Compound & Space group & Case & Functional & Result \\
\hline
VWN2 & Imm2 & - & MACE-MPA-0 (machine-learned potential) & lowest optical phonon at the zone centre (negative if imaginary) 161.5 cm⁻¹ \\
ordered Hf0.5Zr0.5SiO4 & I-4m2 & Al_Si center (site 1 of 2), 1 of 6 replaced & r²SCAN & net spin moment of the cell 0.914 μB; largest spin moment on one atom 0.105 μB \\